Calculated properties

| Compound | Space group | System | Method | net spin magnetization integrated over the cell [Bohr magnetons] | Largest atomic spin magnetic moment [Bohr magnetons] |
|---|---|---|---|---|---|
| AlIn2O6Sc | #12 | arsenic substituting for oxygen (3-fold site), 1 in 24 | LDA | 1 | 0.556 |
| O4SiZn2 phase II | - | chromium substituting for zinc, 1 in 12 | r2SCAN+rVV10 | 4 | 3.212 |